{"formula": "α-cristobalite SiO2(101) surface with 4.9 single silanols/nm²", "case": "etch step (*O)SiF3 + FNO(g) → *ONO + SiF4(g) (FNO breaking the last Si-O back bond; once the site has reacted with 2 HF), 1.63 nm² slab model", "xc": "r2SCAN+rVV10", "highest occupied level of the slab (before the step, relative to vacuum) [eV]": -8.26, "lowest unoccupied level of the slab (before the step, relative to vacuum) [eV]": -1.62, "highest occupied level of the slab (after the step, with any gaseous product gone, relative to vacuum) [eV]": -8.03, "lowest unoccupied level of the slab (after the step, with any gaseous product gone, relative to vacuum) [eV]": -4.47}